We ran PET-MAD-S 1.6 (machine-learned potential) on the Sn-Cu-Au compound Sn₂CuAu (P3̄m1) (remark: doubtful: the cell and its end members may not have kept one structure) and found that its enthalpy of mixing ΔH_mix from the P63/mmc end members SnCu and SnAu is -21.24 meV/atom.
When Sn4Cu3Au (P-3m1) is calculated with DFT-r2SCAN (remark: doubtful: it includes the strain energy of another functional's geometry), the enthalpy of mixing ΔH_mix from the P63/mmc end members SnCu and SnAu is -9.558 meV/atom.